With rev-vdW-DF2, we obtain for AlHCl(a) → AlH(a) + Cl(a) on RuAl(110)-Al/Ru (remark: this method missed its lab check) an activation barrier relative to the adsorbed reactant of 0.78 eV. Calculations on HCl* dissociation to Cl* + H* on Cl-precovered (9.2 nm⁻²) Si-terminated TaSi2(10-12) (1.53 nm² surface supercell) with RPBE//rev-vdW-DF2 (remark: the surface itself rearranges; the layer has a lower arrangement that the search missed; the layer rearranges into a higher form than its reference, and a lower one may exist; may include a further rebuilding of the surface; the layer is metastable) yield an activation barrier relative to the adsorbed reactant of 1.96 eV. With r2SCAN+rVV10//rev-vdW-DF2, we obtain for the reaction MoH2Cp2* → MoH2(cyclo[CCHCHCHCH])(Cp)* + H* on Si-terminated tetragonal MoSi2(112) precovered with 3.0 (Cp) per nm² (1.65 nm² surface supercell) (remark: the same calculation in rev-vdW-DF2 missed its lab check on clean surfaces' barriers; the search may have missed a lower arrangement of the layer) an activation barrier relative to the adsorbed reactant of 1.24 eV and a saddle-point energy with respect to the gaseous reactant of 0.16 eV. With rev-vdW-DF2, we obtain for the reaction AlH2(Cp)* → AlH(Cp)* + H* on Al/Cu-terminated θ-CuAl2(101) (remark: this method missed its lab check; an earlier saddle may be higher) an activation barrier relative to the adsorbed reactant of 0.07 eV and a saddle-point energy with respect to the gaseous reactant of -1.47 eV. Calculations on the reaction O2* → 2 O* on Al/Cu-terminated η2-CuAl(001) (axes b < c < a) with r2SCAN+rVV10//rev-vdW-DF2 (remark: the same calculation in rev-vdW-DF2 missed its lab check; the saddle has no imaginary mode on a rigid slab; it probably has a faster way to split; the saddle is mainly another motion than the bond's breaking) yield an activation barrier relative to the adsorbed reactant of 0.06 eV and a saddle-point energy with respect to the gaseous reactant of -3.24 eV. With optB88-vdW//rev-vdW-DF2, we obtain for the reaction MoCl5* → MoCl4* + Cl* on Si-terminated Mo3Si(110) precovered with 5.9 CH3 per nm² (1.35 nm² cell) (remark: the same calculation in rev-vdW-DF2 missed its lab check on clean surfaces' barriers; the layer rearranges into a higher form than its reference, and a lower one may exist) an activation barrier relative to the adsorbed reactant of 0.49 eV, a saddle-point energy with respect to the gaseous reactant of -1.84 eV and a change in apparent activation energy relative to the clean surface, both measured from the gas phase of 1.66 eV. With r2SCAN+rVV10//rev-vdW-DF2, we obtain for the elementary step Rh(acac)3* → Rh(CH3C(O)CHC(CH2)O)(acac)2* + H* on Rh(111) with 3.2 C2H5 nm⁻² preadsorbed (1.57 nm² cell, acac: acetylacetonate) (remark: the same calculation in rev-vdW-DF2 missed its lab check on clean surfaces' barriers; the slab's lower magnetic state isn't used) an activation barrier relative to the adsorbed reactant of 0.46 eV and a change in apparent activation energy relative to the clean surface, both measured from the gas phase of 0.91 eV. With RPBE//rev-vdW-DF2, we obtain for the reaction CO2* → CO* + O* on Al/Co-terminated CoAl(110) precovered with 6.6 CO per nm² (0.91 nm² cell) (remark: the layer rearranges into a higher form than its reference, and a lower one may exist; the reactant is unbound in this method, so this means little) an activation barrier relative to the adsorbed reactant of 0.25 eV. With optB88-vdW//rev-vdW-DF2, we obtain for the elementary step Al(CH3)2(Cp)* -> Al(CH3)2* + (Cp)* on the Al/Ir-terminated IrAl(110) slab (remark: the same calculation in rev-vdW-DF2 missed its lab check; an adsorbate's ring lies on the surface, and has nearly left its metal) an activation barrier relative to the adsorbed reactant of 0.49 eV. With rev-vdW-DF2, we obtain for the bond scission step SiCl4* → SiCl3* + Cl* on the Ni/Si-terminated (111) facet of NiSi decorated with Ni adatoms at 7.8 nm⁻² (1.16 nm² surface supercell) (remark: this method missed its lab check on clean surfaces' barriers; DFT didn't follow the whole path) an activation barrier relative to the adsorbed reactant of 0.12 eV and a saddle-point energy with respect to the gaseous reactant of -0.75 eV. Calculations on CH3CH(CH3)NCCH3(a) → CH3CH(CH2)NCCH3(a) + H(a) on CoSi2(110)-Co/Si with r2SCAN+rVV10//rev-vdW-DF2 (remark: the same calculation in rev-vdW-DF2 missed its lab check) yield an activation barrier relative to the adsorbed reactant of 0.82 eV. Calculations on SiClI(a) → SiCl(a) + I(a) on Ti5Si3(0001)-Si/Ti with rev-vdW-DF2 (remark: this method missed its lab check; the program warned about an electronic state; further bonds break past the saddle) yield an activation barrier relative to the adsorbed reactant of 0.99 eV. With rev-vdW-DF2, we obtain for WF6* dissociation into WF5* and F* on the Si-terminated (112) surface of tetragonal WSi2 with 7.2 preadsorbed H atoms per nm² (1.24 nm² surface supercell) (remark: this method missed its lab check on clean surfaces' barriers; the layer rearranges into a higher form than its reference, and a lower one may exist; only an estimate, as no saddle converged) an activation barrier relative to the adsorbed reactant of 0.43 eV. Calculations on the surface step Al(C2H5)2F* → Al(C2H5)F* + C2H5* on Al-terminated ZrAl3(110) with the D0₂₃ structure with RPBE//rev-vdW-DF2 yield an activation barrier relative to the adsorbed reactant of 0.00 eV and a saddle-point energy with respect to the gaseous reactant of -0.71 eV. Calculations on the reaction AlCl3* → AlCl2* + Cl* on Al-terminated Al3Ta(110) precovered with 8.6 CH3O per nm² (1.4 nm² cell) with rev-vdW-DF2 (remark: this method missed its lab check on clean surfaces' barriers; the surface itself rearranges; the layer rearranges into a lower form than its reference; it may split as it lands; the saddle has no imaginary mode on a rigid slab; counts from the reactant's rearranged layer; the top may be too high, as its layer is in a higher form than the reactant's) yield an activation barrier relative to the adsorbed reactant of 1.51 eV. With r2SCAN+rVV10//rev-vdW-DF2, we obtain for the surface reaction CH3NC(CH3)NC_ads → CH2NC(CH3)NC_ads + H_ads on single-crystal Co(0001) (remark: the same calculation in rev-vdW-DF2 missed its lab check) an activation barrier relative to the adsorbed reactant of 0.78 eV. Calculations on the reaction Ni(PF3)* → Ni* + PF3* on Ni-terminated δ-Ni2Si(100) (axes b < a < c) precovered with 15.3 Si per nm² (1.05 nm² cell) with optB88-vdW//rev-vdW-DF2 (remark: the same calculation in rev-vdW-DF2 missed its lab check on clean surfaces' barriers) yield an activation barrier relative to the adsorbed reactant of 1.19 eV and an Ea of the reverse step, with the products adsorbed apart as the reference of 0.32 eV. Calculations on the elementary step CH3OH* → CH2OH* + H* on CH2CHCH2-covered Ru(0001) with 2.9 preadsorbed CH2CHCH2 per nm² (1.02 nm² surface supercell) with optB88-vdW//rev-vdW-DF2 (remark: the same calculation in rev-vdW-DF2 missed its lab check on clean surfaces' barriers) yield an activation barrier relative to the adsorbed reactant of 0.95 eV and an Ea of the reverse step, with the products adsorbed apart as the reference of 0.99 eV. With r2SCAN+rVV10//rev-vdW-DF2, we obtain for the reaction Ir(MeCp)(chd)* → Ir(chd)* + (MeCp)* on Ir(100) (chd: 1,3-cyclohexadiene) (remark: the same calculation in rev-vdW-DF2 missed its lab check; an adsorbate's ring lies on the surface, and has nearly left its metal) an activation barrier relative to the adsorbed reactant of 0.65 eV. With RPBE//rev-vdW-DF2, we obtain for surface decomposition of AlCl2I* to AlCl2* + I* on the Al termination of Ni2Al3(10-11) an activation barrier relative to the adsorbed reactant of 0.27 eV and a saddle-point energy with respect to the gaseous reactant of -1.62 eV. With r2SCAN+rVV10//rev-vdW-DF2, we obtain for H abstraction from adsorbed AlH2Cp, giving adsorbed AlHCp and adsorbed H, on Al/Rh-terminated RhAl(110) (remark: the same calculation in rev-vdW-DF2 missed its lab check; an adsorbate's ring lies on the surface, and has nearly left its metal) an activation barrier relative to the adsorbed reactant of 0.05 eV. Calculations on the reaction CH3C(CH2)CH3* → CH3C(CH)CH3* + H* on Ni(111) with RPBE//rev-vdW-DF2 (remark: the reactant is unbound in this method, so this means little) yield an activation barrier relative to the adsorbed reactant of 0.65 eV. Calculations on the reaction Al(CH3)* → Al* + CH3* on Al-terminated γ-TiAl(110) precovered with 15.3 Al per nm² (1.37 nm² surface supercell) with RPBE//rev-vdW-DF2 yield an activation barrier relative to the adsorbed reactant of 0.75 eV, an Ea of the reverse step, with the products adsorbed apart as the reference of 0.80 eV and a change in apparent activation energy relative to the clean surface, both measured from the gas phase of -0.43 eV. Calculations on SiH2I2* scission to SiHI2* + H* on Si-terminated PtSi (011) (axis convention b < a < c) precovered by 5.1 F nm⁻² (1.58 nm² surface supercell) with RPBE//rev-vdW-DF2 (remark: it may split as it lands; the reactant is unbound in this method, so this means little) yield an activation barrier relative to the adsorbed reactant of 0.84 eV. Calculations on the reaction Si2H6* → SiH3SiH2* + H* on Co/Si-terminated CoSi(100) precovered with 3.2 Me-amd per nm² (1.56 nm² cell, Me-amd: N,N'-dimethylacetamidinate) with RPBE//rev-vdW-DF2 (remark: it may split as it lands; the layer has a lower arrangement that the search missed; the reactant is unbound in this method, so this means little) yield an activation barrier relative to the adsorbed reactant of 0.14 eV. With optB88-vdW//rev-vdW-DF2, we obtain for SiCl2_ad → SiCl_ad + Cl_ad on the (010) facet of ScSi terminated by both Sc and Si (axis lengths c < a < b) (remark: the same calculation in rev-vdW-DF2 missed its lab check; the saddle is mainly another motion than the bond's breaking) an activation barrier relative to the adsorbed reactant of 0.01 eV and a saddle-point energy with respect to the gaseous reactant of -3.28 eV. With RPBE//rev-vdW-DF2, we obtain for dissociation of adsorbed Si3H8 into adsorbed SiH3SiH2 and SiH3 on Si/Ti-terminated C54-TiSi2(131) (axis setting a < b < c) (remark: it probably has a faster way to split; only an estimate, as no saddle converged) an activation barrier relative to the adsorbed reactant of 0.19 eV and a saddle-point energy with respect to the gaseous reactant of -0.49 eV. With r2SCAN+rVV10//rev-vdW-DF2, we obtain for (CH3)3CNH2(a) → (CH3)3CNH(a) + H(a) on the Mo(110) surface with a preadsorbed fluorine density of 10.7 atoms/nm² (1.12 nm² surface supercell) (remark: the same calculation in rev-vdW-DF2 missed its lab check on clean surfaces' barriers; the layer rearranges into a higher form than its reference, and a lower one may exist; the layer has a lower arrangement that the search missed) an activation barrier relative to the adsorbed reactant of 1.01 eV. Calculations on surface decomposition of CH2CH* to C2H2* + H* on the Al termination of NiAl(100) with r2SCAN+rVV10//rev-vdW-DF2 (remark: the same calculation in rev-vdW-DF2 missed its lab check) yield an activation barrier relative to the adsorbed reactant of 0.60 eV. Calculations on H–P bond cleavage in adsorbed PH on Pt(111), leaving H* and P* with RPBE//rev-vdW-DF2 (remark: the saddle is mainly another motion than the bond's breaking) yield an activation barrier relative to the adsorbed reactant of 0.53 eV. Calculations on the reaction Mo((CH3)3CNH)((CH3)3CN)N* → Mo((CH3)3CN)2N* + H* on Mo/N-terminated β-Mo2N(001) with optB88-vdW//rev-vdW-DF2 (remark: the same calculation in rev-vdW-DF2 missed its lab check; the program warned about an electronic state; the barrier may be far too high, as the path may not begin at the reactant's lowest pose) yield an activation barrier relative to the adsorbed reactant of 1.29 eV. With RPBE//rev-vdW-DF2, we obtain for dissociation of adsorbed AlCl3 into AlCl2* and Cl* on the Al/Sc-terminated (111) surface of Al3Sc at a Cp precoverage of 3.0 nm⁻² (2.03 nm² surface supercell) (remark: the surface itself rearranges; the saddle has no imaginary mode on a rigid slab; may include a further rebuilding of the surface) an activation barrier relative to the adsorbed reactant of 0.57 eV.